## MgTiZn (space group P4/nmm)
r²SCAN+rVV10 results
volume: 17.3 Å³/atom

## Hf$_3$NbO$_8$ (space group P-4m2), -1.5% biaxial strain parallel to (001)
PBEsol results
volume: 10.4 Å³/atom

## C$_8$H$_6$Se$_2$ (space group P2$_1$/c)
r²SCAN+D3(BJ) results
volume: 12.0 Å³/atom

## Ca$_2$Lu$_3$ScO$_8$ (space group Cm)
MACE-MPA-0 (machine-learned potential) results
volume: 13.1 Å³/atom

## Rb$_2$NaHoF$_6$ (space group I4/m)
PBEsol results
volume: 17.2 Å³/atom

## TaAs (space group I41md), +2% uniaxial strain along [100]
PBEsol results
volume: 17.1 Å³/atom

## MgPb4SSe4 (space group I4/m), at 3 GPa
r2SCAN results
volume: 26.0 Å³/atom

## Ac$_2$NOCl (space group P3m1)
PBEsol results
volume: 22.6 Å³/atom

## Au$_4$MnSe$_4$ (space group I-42m)
AM05 results
volume: 23.1 Å³/atom

## Ba$_3$ZnAs$_2$O (space group P4/mmm)
PBEsol results
volume: 32.2 Å³/atom

## ordered PtSn$_{0.5}$Si$_{0.5}$ (space group P2$_1$/m)
PBEsol results
volume: 17.7 Å³/atom

## Y$_2$Ni$_2$Ga$_3$ (space group C2/m)
r2SCAN results
volume: 17.5 Å³/atom